Computed values

rev-vdW-DF2 run on CCHC(ads) on Ir(211) finished: net adsorbate charge (Bader partitioning of the electron density) = -0.61 e, work-function difference between the surface with and without the adsorbate, one adsorbate per 1.09 nm² = -0.20 eV, ω_max of the adsorbate (harmonic) = 3075 cm^-1
HSE06 on r²SCAN geometries run on amorphous InGaZnO4 quenched at 270 K/ps, Zn atom (bonded to 5 O; 2.53 Å from the defect) at an O vacancy holding two H (charge +2; as one H on metal and a hydroxyl; the missing O was bonded to 2 In and 1 Ga; nearest metals Ga at 1.8 Å, In at 2.4 Å, Zn at 2.9 Å, In at 3.0 Å and In at 3.7 Å) (remark: such values missed their lab check; a learned potential made the glass) finished: zinc-67 quadrupolar coupling C_Q = 12.5 MHz